First-principles data

With DFT (r2SCAN), we obtain for Ag substituting for Ni (10-fold site) in CoNi3GeSi3 (space group Pmm2) (1 in 12) a density of states within about 0.4 eV of the Fermi level of 0.202 states/eV per atom.

Calculations on Ga2AlPAs2 (space group P3m1) with M08-HX yield a computed widest gap near the Fermi level of 3.880 eV and a computed gap between filled and empty levels of 3.880 eV.

Calculations on Ge3C5 (space group Cm) with RPA@r²SCAN yield a formation energy of 0.64 eV per atom.

Calculations on the (101) surface of V5Si3 (space group I4/mcm) (4.2 Å film) with DFT-PBEsol yield a density of states within about 0.2 eV of the Fermi level of 0.941 states/eV per atom.